DFT results

orthorhombic ScO (101) surface [#59], outermost layer 2 O, subsurface O by r²SCAN → specific surface energy 0.94 J/m^2
orthorhombic Pt₃Ta₂S₈ (100) surface [#55], outermost layer S, subsurface Pt, S, S, Ta and S by r²SCAN → specific surface energy 0.22 J/m^2
rhombohedral Rb₃CrO₆H₆ (011̄2) surface [#167], outermost layer half a plane of Rb, subsurface H by r2SCAN+U → specific surface energy 0.24 J/m^2
Ge2AsTe4 [C2/m], (001) surface, ending in Te over Ge by r2SCAN+rVV10 → specific surface energy 0.36 J/m^2
trigonal IrAgSbO₆ (101̄0) surface [#163], outermost layer Sb (out of IrSb), subsurface half a plane of O, half a plane of O, Ir (out of IrSb) and Ag₂O₄ by r²SCAN → specific surface energy 1.00 J/m^2
tetragonal Ru₂MgO₆ (110) surface [#136], outermost layer 2 O, subsurface O by r²SCAN → specific surface energy 1.15 J/m^2
scheelite-type WSrO₄ (001) surface, outermost layer 2 O, subsurface SrW by r²SCAN → specific surface energy 0.55 J/m^2
EuGe2-type CaSi2 [P-3m1], (0001) surface, ending in half a plane of Ca over Si by r²SCAN → specific surface energy 1.03 J/m^2
tetragonal GaAuCu₂Te₄ (001) surface [#121], outermost layer half a plane of Cu, subsurface 2 Te by r2SCAN+rVV10 → specific surface energy 0.50 J/m^2
monoclinic Fe₂Rb₄O₅ (111̄) surface [#15], outermost layer RbO, subsurface Rb by r2SCAN+U → specific surface energy 0.29 J/m^2
monoclinic Ru₂O₅ (100) surface [#15], outermost layer half a plane of O, subsurface O and Ru by r²SCAN → specific surface energy 1.10 J/m^2
Co3Al2Si3 [P-1], (10-1) surface, ending in CoAl over Si by r²SCAN → specific surface energy 1.34 J/m^2